Calculated properties

At the DFT (PBEsol) level, Co2PdAl3 (space group P-3m1) shows a ΔH_mix relative to PdAl (Pm-3m) and CoAl (Pm-3m) of 63.44 meV/atom, a VRH Poisson's ratio of 0.290, a longitudinal wave speed cL in a polycrystal of 6.555 km/s, a transverse wave speed cT in a polycrystalline solid of 3.566 km/s and a Debye temperature ΘD from the average sound velocity of 513.2 K.